trigonal Li₂ZrF₆, (101̄1) slab, d_slab = 12.6 Å by HISS -> electron affinity 2.54 eV